A nickel atom occupying a palladium lattice site (Ni(Pd)) in PdGa5 in #140 (1 in 4) was studied in r2SCAN meta-GGA, where its ΔE_sub equals 0.4 eV.
Mn substituting for Sn in Sc3SnO in C2/m (1 in 6) was studied in DFT (PBEsol), where its ΔE_sub equals 1.3 eV.
Within r2SCAN meta-GGA, Ag substituting for Ir (site 3 of 3) in W2Ru3Ir3 in Pm (1 in 12) is found to have a ΔE_sub of 2.4 eV.
Sc substituting for Au in Au in Fm-3m (1 in 27) was studied in MACE-MPA-0 (machine-learned potential), where its ΔE_sub equals -2.5 eV.
Within PET-OMAD-S+D3(BJ) (machine-learned potential), an indium atom occupying a zirconium lattice site (In(Zr)) in ZrSiC2 in #156 (1 in 9) is found to have a ΔE_sub of 2.4 eV.
Within r2SCAN meta-GGA, a nitrogen atom occupying a sulfur lattice site (N(S)) in TiPtSTe3 in #156 (1 in 4) (remark: doubtful: it includes the strain energy of another functional's geometry) is found to have a ΔE_sub of 1.0 eV.
A zinc atom occupying a silver lattice site (Zn(Ag)) in AuAgF5 in #15 (1 in 4) was studied in r2SCAN+D3(BJ), where its ΔE_sub equals -3.7 eV.
Within HSE06 hybrid DFT, an indium atom occupying a germanium lattice site (In(Ge)) (next to 2 Ir and 2 Ni) in La2Ni3IrGe4 in #35 (1 in 12) is found to have a ΔE_sub of 0.9 eV.
O substituting for C (next to 2 Hf and 4 Zr) in HfZr6C2N5 in Imm2 (1 in 4) was studied in r2SCAN meta-GGA, where its ΔE_sub equals -3.0 eV.
Within DFT (PBEsol), a tin atom occupying a lead lattice site (Sn(Pb)) (site 2 of 4) in ordered PbS0.125Te0.875 in #2 (1 in 16) is found to have a ΔE_sub of 0.2 eV.
Within r2SCAN meta-GGA, an antimony atom occupying a titanium lattice site (Sb(Ti)) in W2TiMoTe8 in #25 (1 in 4) (remark: doubtful: it includes the strain energy of another functional's geometry) is found to have a ΔE_sub of 3.5 eV.
A tin atom occupying a palladium lattice site (Sn(Pd)) in Pd2In3 in #164 (1 in 12) was studied in r2SCAN meta-GGA (remark: doubtful), where its ΔE_sub equals 2.3 eV.
Within MS-PBEl, a phosphorus atom occupying an arsenic lattice site (P(As)) in CaNi2SiAs in #107 (1 in 5) (remark: doubtful: it includes the strain energy of another functional's geometry) is found to have a ΔE_sub of -0.3 eV.
A cadmium atom occupying a zinc lattice site (Cd(Zn)) in Pd8Zn2P in #123 (1 in 8) was studied in HSE06 hybrid DFT (remark: doubtful: it includes the strain energy of another functional's geometry), where its ΔE_sub equals 0.2 eV.
Within DFT (PBEsol), an iridium atom occupying a hafnium lattice site (Ir(Hf)) in Hf2Ge in #140 (1 in 16) is found to have a ΔE_sub of 1.2 eV.
An aluminum atom occupying a germanium lattice site (Al(Ge)) in V7Ge in #200 (1 in 4) was studied in PET-OMat-S (machine-learned potential), where its ΔE_sub equals 0.7 eV.
An indium atom occupying a magnesium lattice site (In(Mg)) in CaMg2Ir in #63 (1 in 16) was studied in r2SCAN+SOC (remark: doubtful: it includes the strain energy of another functional's geometry), where its ΔE_sub equals -0.4 eV.
Within DFT (PBEsol), an indium atom occupying a tin lattice site (In(Sn)) in ZnSnBi2 in #122 (1 in 8) is found to have a ΔE_sub of 0.0 eV.
Within PET-OMat-S (machine-learned potential), Si substituting for Sb (7-fold site) in Ba2SrSn2Sb4 in C2/m (1 in 16) is found to have a ΔE_sub of 0.8 eV.
A scandium atom occupying a gold lattice site (Sc(Au)) in A15 Nb3Au (1 in 8) was studied in DFT (PBEsol), where its ΔE_sub equals 1.0 eV.
A lithium atom occupying a selenium lattice site (Li(Se)) (site 2 of 3) in ZrSe3 in #11 (1 in 24) was studied in r2SCAN+D3(BJ)-ATM (remark: doubtful: it includes the strain energy of another functional's geometry), where its ΔE_sub equals -1.3 eV.
S substituting for Se (site 1 of 2) in Pd3NiSe6 in R3 (1 in 24) was studied in r2SCAN meta-GGA, where its ΔE_sub equals 0.0 eV.
An arsenic atom occupying a sulfur lattice site (As(S)) in Mg2OS in #59 (1 in 8) was studied in r2SCAN+D3(BJ)-ATM, where its ΔE_sub equals 3.6 eV.
Within DFT (PBEsol), Y substituting for Sr in SrGd2O4 in Fd-3m (1 in 4) is found to have a ΔE_sub of 0.4 eV.
V substituting for Zr (site 2 of 2) in Lu4Zr3O12 in P-1 (1 in 6) was studied in r2SCAN meta-GGA, where its ΔE_sub equals 3.9 eV.
Within HSE06 hybrid DFT, a germanium atom occupying a gallium lattice site (Ge(Ga)) in Ga4NPAs2 in #121 (1 in 16) (remark: doubtful: it includes the strain energy of another functional's geometry) is found to have a ΔE_sub of 1.6 eV.
Within HSE06 hybrid DFT, Ge substituting for Sb (site 2 of 5) in Ga2Al4AsSb5 in C2 (1 in 15) is found to have a ΔE_sub of 1.2 eV.
A lanthanum atom occupying a calcium lattice site (La(Ca)) (site 1 of 3) in Ca5P8 in #12 (1 in 10) was studied in r2SCAN+rVV10 (remark: doubtful: it includes the strain energy of another functional's geometry), where its ΔE_sub equals 0.1 eV.
An yttrium atom occupying a lanthanum lattice site (Y(La)) in CaLaCo4Ge4 in #123 (1 in 4) was studied in r2SCAN meta-GGA, where its ΔE_sub equals -0.1 eV.
Within DFT (PBEsol), an antimony atom occupying a silicon lattice site (Sb(Si)) in Ba5Ga5Si in #187 (1 in 4) (remark: doubtful) is found to have a ΔE_sub of -2.0 eV.
Within GAM, a phosphorus atom occupying a sulfur lattice site (P(S)) in a sheet of NbS2 (1 in 24) (remark: doubtful: it includes the strain energy of another functional's geometry) is found to have a ΔE_sub of 0.4 eV.
Within vdW-DF2, Sc substituting for Ta in HfTaVSi6 in P2 (1 in 4) (remark: doubtful: it includes the strain energy of another functional's geometry) is found to have a ΔE_sub of 0.2 eV.